Simulation summary

## AuKS (Cmcm, #63), neutral interstitial Au, 24-atom simulation cell, with respect to the elemental phases
revPBE+D3(BJ) results
remark: doubtful: it includes the strain energy of another functional's geometry
formation enthalpy: 2.68 eV

## Al₁₂MoWTi₂ (I4/mmm, #139), neutral vacant Ti site, 32-atom simulation cell, with respect to the elemental phases
GGA-PBE results
remark: doubtful: it includes the strain energy of another functional's geometry
formation enthalpy: 2.70 eV

## ordered Zr₀.₅Ti₀.₅S₂ (P-3m1, #164), neutral vacant Ti site, 24-atom simulation cell, with respect to the elemental phases
optB86b-vdW results
remark: doubtful: it includes the strain energy of another functional's geometry
formation enthalpy: 7.44 eV

## schiavinatoite (BNbO₄), neutral interstitial O, 36-atom simulation cell, with respect to the elemental phases
GGA-PBEsol results
formation enthalpy: 3.09 eV

## Al₉Fe₂Ba (P6/mmm, #191), neutral interstitial Al, 24-atom simulation cell, with respect to the elemental phases
GGA-PBEsol results
formation enthalpy: 1.38 eV

## ReMo₃S₄Te₄ (Pm, #6), neutral vacant Te site (site 2 of 4), 24-atom simulation cell, with respect to the elemental phases
PET-OMAD-S (machine-learned potential) results
remark: doubtful: it includes the strain energy of another functional's geometry
formation enthalpy: 1.53 eV

## Zn₄Mg₃O₇ (R3m, #160), neutral vacant Mg site (site 2 of 3), 42-atom simulation cell, with respect to the elemental phases
GGA-PBEsol results
formation enthalpy: 8.53 eV

## Ga₂In₂AsSb₃ (P1, #1), neutral vacant Sb site (site 3 of 3), 32-atom simulation cell, with respect to the elemental phases
r²SCAN results
remark: doubtful
formation enthalpy: 2.75 eV

## Al₂Cu₃Ni₃ (P-4m2, #115), neutral Cu-on-Ni antisite defect (site 1 of 3), 32-atom simulation cell, with respect to the elemental phases
PET-OMat-S (machine-learned potential) results
formation enthalpy: 0.45 eV

## TiGeSi₂O₈ (Immm, #71), neutral Ti-on-Si antisite defect, 36-atom simulation cell, with respect to the elemental phases
LDA results
remark: doubtful: it includes the strain energy of another functional's geometry
formation enthalpy: -0.80 eV

## Mo₂S₂SeTe (P3m1, #156), neutral vacant Se site, 24-atom simulation cell, with respect to the elemental phases
LDA results
remark: doubtful: it includes the strain energy of another functional's geometry
formation enthalpy: 3.17 eV

## Ir₂TaZrSi₂ (Pmn2₁, #31), neutral Si-on-Ir antisite defect (site 2 of 2), 24-atom simulation cell, with respect to the elemental phases
PET-OMAD-S (machine-learned potential) results
formation enthalpy: 1.65 eV

## Ta₃CN₂ (R32, #155), neutral vacant C site, 24-atom simulation cell, with respect to the elemental phases
revTPSS results
remark: doubtful: it includes the strain energy of another functional's geometry
formation enthalpy: 2.31 eV

## rock-salt NbC (Fm-3m, #225), neutral vacant Nb site, 54-atom supercell, Nb-rich conditions
GGA-PBEsol results
formation enthalpy: 4.70 eV

## TaNb3N4 (Pmm2), neutral N interstitial, 32-atom cell, from the pure elements
PET-OMAD-S (machine-learned potential) results
formation enthalpy: 3.64 eV

## rock-salt SnSe (Fm-3m, #225), neutral O at an interstitial site, 32-atom supercell, Sn-rich conditions
GGA-PBEsol results
remark: doubtful: it includes the strain energy of another functional's geometry
formation enthalpy: -0.96 eV

## SnGeSSe3 (Pm), neutral Se vacancy (site 2 of 6), 24-atom cell, from the pure elements
PBEsol+D3(BJ) results
remark: doubtful: it includes the strain energy of another functional's geometry
formation enthalpy: 1.55 eV

## B20-type RhGe, neutral vacant Ge site, 32-atom supercell, Rh-rich conditions
rev-vdW-DF2 results
remark: doubtful: it includes the strain energy of another functional's geometry
formation enthalpy: 0.85 eV

## CaGa4O7 (C2/c), neutral Ga vacancy (site 1 of 2), 24-atom cell, from the pure elements
LAK results
remark: doubtful: it includes the strain energy of another functional's geometry
formation enthalpy: 10.19 eV

## Si₄C₃Ge (P-4m2, #115), neutral vacant Ge site, 32-atom simulation cell, with respect to the elemental phases
PW91 results
remark: doubtful: it includes the strain energy of another functional's geometry
formation enthalpy: -2.55 eV

## Ti3CN2 (P-3m1), neutral Ti vacancy (next to 6 N), 24-atom cell, from the pure elements
GGA-PBEsol results
formation enthalpy: 4.47 eV

## NiPd₂PtSi₄ (Pm, #6), neutral Pd-on-Pt antisite defect (site 2 of 2), 32-atom simulation cell, with respect to the elemental phases
vdW-DF2 results
remark: doubtful: it includes the strain energy of another functional's geometry
formation enthalpy: 0.30 eV

## H5As3O10 (P-1), neutral H vacancy (site 1 of 3), 36-atom cell, from the pure elements
r2SCAN+D3(BJ) results
formation enthalpy: 3.21 eV

## Nb₂Ta₃TiN₆ (Pm, #6), neutral vacant Nb site (site 1 of 2), 24-atom simulation cell, with respect to the elemental phases
GGA-PBE results
remark: doubtful: it includes the strain energy of another functional's geometry
formation enthalpy: 2.22 eV